Calculated properties

| Crystal | Symmetry | System | Theory | Remark | Isotropic ²⁹Si hyperfine coupling a [MHz] | Axial ²⁹Si hyperfine coupling b (A∥ = a + 2b) [MHz] |
|---|---|---|---|---|---|---|
| 4H-CSi | - | interstitial gold (Au_i), 4H polytype, charge 0, spin 1/2, about C1 symmetry, nucleus: Si with 2 C at 1.79 to 1.83 Å, 1 Au at 2.15 Å and 2 Si at 2.45 to 2.49 Å, with the most spin | PBEsol on HSE06 geometries | this charge is never the stable one; the isotropic part lacks core polarization | -363 | -42.4 |
| diamond cubic Si | Fd-3m | Pt on Si's site next to Zn on Si's site, charge -1, spin 1/2, about Cs symmetry, nucleus: Si with 1 Pt at 2.32 Å and 3 Si at 2.35 to 2.39 Å, 2.32 Å from the atom with the most spin, mean of 2 alike | hybrid DFT (HSE06) | sensitive to the k-mesh; rough, as it's sensitive to the k-mesh; the isotropic part lacks core polarization | -24.0 | -5.39 |
| beta-Si3N4 | P63/m | Mg on Si's site next to interstitial O, charge -1, spin 1/2, about Cs symmetry, nucleus: Si with 4 N at 1.71 to 1.79 Å, 2.5 Å from the atom with the most spin, mean of 2 alike | hybrid DFT (HSE06) | the isotropic part lacks core polarization | -3.39 | -2.40 |
| hafnon (HfO4Si) | - | silicon-phosphorus pair (Si_Hf–P_Si), charge 0, spin 1/2, about C1 symmetry, nucleus: Si with 3 O at 1.75 to 1.78 Å, part of the defect and with the most spin | r2SCAN on HSE06 geometries | the isotropic part lacks core polarization | -2613 | -47.0 |
| monoclinic HfO2 | - | tin-silicon pair (Sn_Hf–Si_Hf), charge +1, spin 1/2, about C1 symmetry, nucleus: Si with 4 O at 1.64 to 1.67 Å, part of the defect, 2.84 Å from the atom with the most spin | hybrid DFT (HSE06) | the isotropic part lacks core polarization | 16.1 | -0.61 |
| zircon-type O4SiZr | - | silicon–oxygen divacancy (V_Si–V_O), charge -3, spin 1/2, about Cs symmetry, nucleus: Si with 4 O at 1.62 Å, 3.65 Å from the atom with the most spin | r2SCAN on HSE06 geometries | the isotropic part lacks core polarization | -21.4 | -1.03 |
| α-quartz O2Si | - | sulfur-sulfur pair (S_O–S_O), charge +1, spin 1/2, about C2 symmetry, nucleus: Si with 3 O at 1.59 to 1.60 Å and 1 S at 2.15 Å, 2.15 Å from the atom with the most spin, mean of 2 alike | r2SCAN on HSE06 geometries | the isotropic part lacks core polarization | 3.59 | -1.03 |
| N2OSi2 | Cmc21, no. 36 | phosphorus-fluorine pair (P_Si–F_O), charge -1, spin 1/2, about C1 symmetry, nucleus: Si with 1 O at 1.62 Å, 3 N at 1.71 to 1.74 Å and 1 P at 2.49 Å, 2.49 Å from the atom with the most spin | hybrid DFT (HSE06) | this charge is never the stable one; the isotropic part lacks core polarization | 5.30 | -6.67 |
| zinc-blende Si0.5Ge0.5 | - | cadmium dopant on a silicon site (Cd_Si), an ordered alloy, charge 0, spin 1, about C3v symmetry, nucleus: Si with 4 Ge at 2.38 to 2.41 Å, 2.38 Å from the atom with the most spin, mean of 6 alike | r2SCAN on HSE06 geometries | the ground state is unsure; probably depends on the cell's size; the isotropic part lacks core polarization | -2.67 | -1.81 |